First-principles data

- orthorhombic BaY$_{2}$NiO$_{5}$ in Immm, no. 71: r2SCAN+U density 6.11 g/cm³, energy above competing phases 9 meV/atom
- tetragonal AgCd$_{2}$AlS$_{4}$ in I$\bar{4}$2m, no. 121: r2SCAN+rVV10 density 4.41 g/cm³, energy above competing phases 0 meV/atom, cohesive energy 3.58 eV/atom
- tetragonal Ca1 N2 Sn1 in P-4m2, spin polarization neglected: r2SCAN meta-GGA density 4.71 g/cm³, cohesive energy 4.18 eV/atom
- rhombohedral Ca$_{3}$Bi$_{2}$Te$_{6}$ in R$\bar{3}$m, no. 166: r2SCAN+U density 5.71 g/cm³, energy above competing phases 15 meV/atom
- BaSi7P10 in P1: r2SCAN meta-GGA density 2.87 g/cm³, energy above competing phases -41 meV/atom, cohesive energy 4.18 eV/atom
- klockmannite CuSe in P63/mmc: r2SCAN meta-GGA density 5.95 g/cm³, energy above competing phases 22 meV/atom, cohesive energy 3.39 eV/atom, states at Fermi level 0.29 per eV per atom [measured: density 6.122 g/cm³ (klockmannite, 298 K, X-ray density), cohesive energy 603 kJ/mol (heats of formation)]
- hexagonal YCo$_{2}$Ga$_{3}$ in P6/mmm, no. 191: r2SCAN meta-GGA density 7.44 g/cm³, energy above competing phases 51 meV/atom, cohesive energy 4.09 eV/atom, states at Fermi level 0.44 per eV per atom
- tetragonal Mn$_{8}$Co in I4/mmm, no. 139: r2SCAN meta-GGA density 6.56 g/cm³, energy above competing phases 8 meV/atom, cohesive energy 3.46 eV/atom, states at Fermi level 0.52 per eV per atom
- La3As2S in Immm: r2SCAN meta-GGA density 5.83 g/cm³, energy above competing phases -4 meV/atom, states at Fermi level 0.30 per eV per atom
- Ti6SiN4 in P63/mmc: r2SCAN meta-GGA density 4.98 g/cm³, energy above competing phases 104 meV/atom, cohesive energy 6.27 eV/atom, states at Fermi level 0.59 per eV per atom
- hexagonal MgMoN$_{2}$ in P6$_{3}$/mmc, no. 194: r2SCAN meta-GGA density 6.38 g/cm³, energy above competing phases -217 meV/atom, cohesive energy 5.30 eV/atom
- orthorhombic CaV$_{2}$O$_{5}$ in Pmmn, no. 59: r2SCAN+U density 3.69 g/cm³, energy above competing phases -16 meV/atom
- monoclinic K$_{2}$NaAlO$_{3}$ in C2/m, no. 12: r2SCAN meta-GGA density 2.70 g/cm³, energy above competing phases 27 meV/atom, cohesive energy 4.32 eV/atom
- orthorhombic CsCeMnO$_{3}$ in Cmcm, no. 63: r2SCAN+U density 5.11 g/cm³, energy above competing phases 66 meV/atom
- tetragonal Ba$_{3}$Ti$_{2}$O$_{6}$ in I4/mmm, no. 139: r2SCAN meta-GGA density 5.80 g/cm³, energy above competing phases 48 meV/atom, cohesive energy 6.05 eV/atom, states at Fermi level 0.29 per eV per atom
- KCo2Se2 in I4/mmm: r2SCAN meta-GGA density 5.01 g/cm³, energy above competing phases 45 meV/atom, cohesive energy 3.68 eV/atom